With GGA-PBEsol, we obtain for a 2D sheet of ordered Hf0.75Ti0.25S2 an ionization potential of 6.14 eV. Calculations on a 2D sheet of SnPt4Se10 with GGA-PBE yield an ionization potential of 5.41 eV. Calculations on a 2D sheet of ZrSnS4 (+0.5% biaxial strain in its plane) with HSE06@PBE yield an ionization potential of 7.16 eV. With PBEsol+U, we obtain for a sheet of SnGeRhVTe6 (+4.8% biaxial strain in its plane) (remark: doubtful) an ionization potential of 5.30 eV. With GGA-PBE, we obtain for a 2D sheet of ordered Sn0.5Ge0.5Te (remark: doubtful) an ionization potential of 3.82 eV. With GGA-PBEsol, we obtain for a 2D sheet of hafnium disulfide (+2% uniaxial strain along a shortest lattice vector, other dimensions held) an ionization potential of 6.45 eV. Calculations on a 2D sheet of MoSSe with GGA-PBE (remark: doubtful) yield an ionization potential of 5.25 eV. Calculations on a 2D sheet of titanium tribromide with r²SCAN yield an ionization potential of 5.55 eV. Calculations on a 2D sheet of PtSSe with BLYP yield an ionization potential of 5.67 eV. With HSE, we obtain for a 2D sheet of lead(II) oxide (-0.5% biaxial strain in its plane) an ionization potential of 5.20 eV. Calculations on a 2D sheet of CaH2O2 (+3% biaxial strain in its plane) with HSE06@PBE yield an ionization potential of 6.38 eV. Calculations on a 2D sheet of ScInSe2Te with GGA-PBEsol (remark: doubtful) yield an ionization potential of 5.01 eV. With r²SCAN, we obtain for a 2D sheet of HfW2S3Se3 (remark: doubtful) an ionization potential of 5.82 eV. Calculations on a sheet of CrOCl (+1.6% biaxial strain in its plane) with HSE yield an ionization potential of 7.73 eV. With GGA-PBEsol, we obtain for a 2D sheet of Zr4S4Te3Se (on the lattice of Sn4S4Te3Se) (remark: doubtful) an ionization potential of 4.89 eV. With PBEsol+D3, we obtain for a 2D sheet of BiSbTe3 (+3% biaxial strain in its plane) (remark: doubtful) an ionization potential of 5.29 eV. Calculations on a 2D sheet of Sc2BiSbSe4Te2 (+1% biaxial strain in its plane) with GGA-PBEsol (remark: doubtful) yield an ionization potential of 4.67 eV. With r²SCAN+D3(BJ), we obtain for a 2D sheet of InTeI (+3% uniaxial strain along a shortest lattice vector) an ionization potential of 6.53 eV. With GGA-PBEsol, we obtain for a sheet of BiSc3Se3Te3 (remark: doubtful) an ionization potential of 5.87 eV. With HSE06@PBE, we obtain for a sheet of CdPb3O4 (remark: doubtful) an ionization potential of 5.34 eV. Calculations on a 2D sheet of ordered Hf0.5Ti0.5S3 with GGA-PBE (remark: doubtful) yield an ionization potential of 5.74 eV. Calculations on a sheet of SiP with HSE06@PBE yield an ionization potential of 6.20 eV. Calculations on a 2D sheet of HfTe2I2 with GGA-PBEsol yield an ionization potential of 5.28 eV. Calculations on a 2D sheet of IrMoSe4 with GGA-PBEsol yield an ionization potential of 4.60 eV. Calculations on a 2D sheet of molybdenum dioxide (+2% biaxial strain in its plane) with HSE yield an ionization potential of 7.16 eV. Calculations on a sheet of AlN (+0.8% uniaxial strain along a shortest lattice vector) with PBE0@PBE yield an ionization potential of 6.61 eV. With GGA-PBE, we obtain for a 2D sheet of Bi3AsSe6 (+1.2% uniaxial strain along a shortest lattice vector) (remark: doubtful) an ionization potential of 5.81 eV. With HSE06@PBE, we obtain for a 2D sheet of WSeTe an ionization potential of 4.93 eV. With GGA-PBE, we obtain for a sheet of TiS2 (on the lattice of ZrS2) an ionization potential of 6.55 eV. With GGA-PBE, we obtain for a 2D sheet of chromium tribromide (+0.5% biaxial strain in its plane) an ionization potential of 6.32 eV. With PW91, we obtain for a 2D sheet of YTeI (on the lattice of BiTeI) (remark: doubtful) an ionization potential of 6.39 eV. With HSE06@PBE, we obtain for a 2D sheet of SnSSe (remark: doubtful) an ionization potential of 6.56 eV.